{"compound": "wurtzite Al0.75Y0.25N(0001) film sandwiched between C-terminated TaC(111) electrodes under short-circuit conditions", "system": "8-cation-layer film, minority cations ordered in zigzag chains, rocksalt TaC electrodes strained to the film lattice, monodomain with sharp interfaces, at the contact where P points away from the electrode", "method": "r2SCAN+rVV10", "remark": "not checked against measurements; the electrode is strained by up to 6.2%", "interlayer spacing between the last cation layer of the film and the first electrode layer [Å]": 1.91, "vertical buckling in the electrode's terminating layer at the interface [Å]": 0.14, "total Bader charge in the interface-side half of the electrode slab [e/nm²]": 1.58, "⟨q_Bader⟩ of the film's outermost N atoms [e]": -1.83, "maximum protrusion of film nitrogen beyond the film's outermost cations [Å]": 0.58}
{"compound": "a shorted capacitor of wurtzite Ga0.67Sc0.33N (0001) between Ta(110) electrodes", "system": "8 cation planes thick, ordered alloy with zigzag chains of the rarer cation, bcc Ta strained to fit the film, single domain, at the interface that the polarization points away from", "method": "r2SCAN+rVV10", "remark": "not checked against measurements; the electrode is strained by up to 6.4%; an interface reacted", "interlayer spacing between the last cation layer of the film and the first electrode layer [Å]": 2.29, "vertical buckling in the electrode's terminating layer at the interface [Å]": 0.30, "total Bader charge in the interface-side half of the electrode slab [e/nm²]": 11.73, "⟨q_Bader⟩ of the film's outermost N atoms [e]": -1.70, "maximum protrusion of film nitrogen beyond the film's outermost cations [Å]": 3.34}
{"compound": "short-circuited Ru(0001)/Pca2_1-HfO2(111)/Ru(0001) heterostructure", "system": "6 cation planes thick, hcp Ru strained to fit the film, abrupt single-domain model, polarization counted from cubic fluorite, with 1/2 N added for each outermost cation at its top interface, polarized away from the top interface, at the interface that the polarization points away from", "method": "r2SCAN+rVV10", "remark": "not checked against measurements", "interlayer spacing between the last cation layer of the film and the first electrode layer [Å]": 3.09, "vertical buckling in the electrode's terminating layer at the interface [Å]": 0.27, "total Bader charge in the interface-side half of the electrode slab [e/nm²]": 5.13, "⟨q_Bader⟩ of the film's outermost N atoms [e]": -1.00, "⟨q_Bader⟩ of the film's outermost O atoms [e]": -1.24, "maximum protrusion of film nitrogen beyond the film's outermost cations [Å]": 2.08}
{"compound": "tetragonal P4mm KNbO3(001) ferroelectric capacitor with Au(001) electrodes under short-circuit boundary conditions", "system": "16 cation planes thick, ending in NbO2 below and KO above, fcc Au strained to fit the film, abrupt single-domain model, polarized toward the top interface, at the interface that the polarization points away from", "method": "r2SCAN+rVV10", "remark": "not checked against measurements", "interlayer spacing between the last cation layer of the film and the first electrode layer [Å]": 2.96, "vertical buckling in the electrode's terminating layer at the interface [Å]": 0.11, "total Bader charge in the interface-side half of the electrode slab [e/nm²]": -0.08, "⟨q_Bader⟩ of the film's outermost O atoms [e]": -1.21, "maximum protrusion of film oxygen beyond the film's outermost cations [Å]": 0.21}
{"compound": "a shorted capacitor of polar (Pca21) HfO2 (001) between Mo(110) electrodes", "system": "8 cation planes thick, bcc Mo strained to fit the film, abrupt single-domain model, polarization counted from cubic fluorite, with 1 O added for each outermost cation at its top interface, polarized away from the top interface, at the interface that the polarization points away from", "method": "r2SCAN+rVV10", "remark": "not checked against measurements", "interlayer spacing between the last cation layer of the film and the first electrode layer [Å]": 3.10, "vertical buckling in the electrode's terminating layer at the interface [Å]": 0.36, "total Bader charge in the interface-side half of the electrode slab [e/nm²]": 9.68, "⟨q_Bader⟩ of the film's outermost O atoms [e]": -1.15, "maximum protrusion of film oxygen beyond the film's outermost cations [Å]": 1.89}
{"compound": "a shorted capacitor of wurtzite Al0.67Sc0.33N (0001) between Mo(110) electrodes", "system": "8 cation planes thick, ordered alloy with zigzag chains of the rarer cation, bcc Mo strained to fit the film, abrupt single-domain model, with Pt in place of the metal of the electrode's first plane at its top interface, polarized toward the top interface, at the interface that the polarization points toward", "method": "r2SCAN+rVV10", "remark": "not checked against measurements; an electrode reconstructed", "interlayer spacing between the last cation layer of the film and the first electrode layer [Å]": 2.43, "vertical buckling in the electrode's terminating layer at the interface [Å]": 0.39, "total Bader charge in the interface-side half of the electrode slab [e/nm²]": -5.31, "⟨q_Bader⟩ of the film's outermost N atoms [e]": -2.18, "maximum protrusion of film nitrogen beyond the film's outermost cations [Å]": -0.48}
{"compound": "short-circuited Mo(110)/Pca2_1-ZrO2(001)/Mo(110) heterostructure", "system": "8 cation planes thick, bcc Mo strained to fit the film, abrupt single-domain model, polarization counted from cubic fluorite, with 1/2 N added for each outermost cation at its top interface, polarized toward the top interface, at the interface that the polarization points toward", "method": "r2SCAN+rVV10", "remark": "not checked against measurements; the film reconstructed here", "interlayer spacing between the last cation layer of the film and the first electrode layer [Å]": 2.71, "vertical buckling in the electrode's terminating layer at the interface [Å]": 0.29, "total Bader charge in the interface-side half of the electrode slab [e/nm²]": 5.08, "⟨q_Bader⟩ of the film's outermost N atoms [e]": -1.43, "⟨q_Bader⟩ of the film's outermost O atoms [e]": -1.27, "maximum protrusion of film nitrogen beyond the film's outermost cations [Å]": 1.50}